Simulation summary

RuNi₄Si₁₀ (C2/m) / LDA / mean density of states in a window of roughly ±0.4 eV centred on EF 0.271 states/eV per atom
LaNiO3 (R-3c), H substituting for O, 1 in 24 / PBEsol / mean density of states in a window of roughly ±0.4 eV centred on EF 0.376 states/eV per atom / largest on-site spin moment 0.000 Bohr magnetons
Sr₂ZrAlO₆ (Fm-3m) / optB88-vdW / mean density of states in a window of roughly ±0.4 eV centred on EF 0.472 states/eV per atom
TiTa₅Al₂C₄ (P-3m1), neutral Al vacancy defect (VAl), 48 atoms/cell / BEEF-vdW / mean density of states in a window of roughly ±0.4 eV centred on EF 0.337 states/eV per atom